DFT results

When Ti3Al5 (space group #123) is calculated with r2SCAN, the real relative permittivity (n² − k²) at 633 nm is -0.02 and the imaginary part of the dielectric function at 633 nm is 22. When Hf2RhCu (space group P4/mmm) is calculated with r2SCAN, the Drude plasma energy ħΩ_p is 5.15 eV, the Fermi-surface rms average of v_F is 4.18 ×10⁵ m/s, the ρ_0λ product is 8.37 ×10⁻¹⁶ Ω m², the minimum plasma frequency is 4.26 eV, the ω_p,max is 5.54 eV and the ρ_0λ along the best axis is 7.32 ×10⁻¹⁶ Ω m². We ran r2SCAN on LaZr2Co9 (space group R-3m) and found that its d ln μ/d ln V of the magnetic moment μ is 1.29 and its K is 133 GPa. When RhPd2Bi (space group #123) is calculated with r2SCAN, the Drude plasma energy ħΩ_p is 2.62 eV, the Fermi-surface rms average of v_F is 3.67 ×10⁵ m/s, the ρ_0λ product is 27.4 ×10⁻¹⁶ Ω m², the minimum plasma frequency is 2.53 eV, the ω_p,max is 2.66 eV and the ρ_0λ along the best axis is 26.5 ×10⁻¹⁶ Ω m². We ran r2SCAN on olivine-type NaYbGeO4 and found that its m_h* (∥ b) is 2.1 mₑ, its c-axis hole effective mass is 7.0 mₑ and its a-axis hole mass m_h,a is 20 mₑ. When SrCaPt2Zn (space group Imm2) is calculated with r2SCAN, the nearest-neighbour Pt–Zn distance is 2.60 Å, the nearest-neighbour Sr–Pt distance is 3.09 Å and the nearest-neighbour Ca–Pt distance is 3.10 Å. We ran r2SCAN on RbCuGaF6 (space group #5) and found that its V/N is 16.2 Å3/atom. When LaPd6As4 (space group #187) is calculated with r2SCAN, the n(La 5d) per atom summed over filled states is 2.2, the occupied La 5d band center relative to the Fermi level is -3.11 eV, the n(La 4f) per atom summed over filled states is 0.2, the occupied La 4f band center relative to the Fermi level is -2.40 eV, the n(Pd 4d) per atom summed over filled states is 9.2 and the occupied Pd 4d band center relative to the Fermi level is -3.43 eV. We ran r2SCAN+rVV10 on CaSn2Sb2 (space group #166) and found that its principal EFG component V_zz at the Sb site is -6.58 ×10²¹ V/m², its Sb quadrupolar asymmetry parameter η_Q is 0.00, its magnitude of the Sb quadrupole coupling constant is 86.4 MHz and its highest NQR transition frequency for Sb is 25.9 MHz. We ran r2SCAN+U on K2PuO2Cl4 (space group #12) and found that its nearest-neighbour Pu–O distance is 1.73 Å, its nearest-neighbour Pu–Cl distance is 2.68 Å and its nearest-neighbour K–Cl distance is 3.24 Å. We ran r2SCAN on Th2Mn2Ge2C (space group #12) and found that its theoretical band gap with SOC is 0.00 eV. We ran r2SCAN+rVV10 on VTe3 (space group #14) and found that its in-plane effective electron mass m*_e,∥ is 3.2 mₑ, its electron effective mass m_n* (density of states) is 6.7 mₑ, its conduction-band effective DOS at 300 K is 4.3e+20 per cm³, its energy separation to the next conduction band of the same spin is 0.00 eV, its hole effective mass is 7.6 mₑ and its in-plane hole effective mass is 6.1 mₑ.